Crystal, Symmetry, Method, Shear modulus [GPa], Young's modulus [GPa], Poisson ratio, Density [g/cm³], Hydrostatic bulk modulus [GPa], Universal anisotropy index
monoclinic Ca₂HfNbN₄, "P2/m, monoclinic", DFT-r2SCAN, 147, 352, 0.20, 6.77, 193, 0.05
tetragonal CaRh₂B₂N, "I4/mmm, tetragonal", DFT-r2SCAN, 71.9, 192, 0.34, 6.47, 196, 1.0
tetragonal lutetium molybdate, "P4̄2₁m, tetragonal", DFT-r2SCAN, 36.6, 93.8, 0.28, 5.00, 71.2, 0.04
monoclinic calcium magnesium tungstate, "C2/m, monoclinic", DFT-r2SCAN, 82.7, 209, 0.27, 5.49, 148, 0.11
Na4P2S6, C2/m, DFT-r2SCAN, 14.2, 35.5, 0.25, 2.11, 23.2, 0.50
Cu3TaSe3S, R3m, DFT-r2SCAN, 25.2, 62.4, 0.24, 5.98, 39.2, 0.31
tetragonal BaRuRhAs₂, "I4̄m2, tetragonal", DFT-r2SCAN, 45.2, 116, 0.28, 7.58, 83.3, 1.0
RbAuF6, R-3, DFT-r2SCAN, 9.4, 24.0, 0.28, 5.19, 18.2, 1.4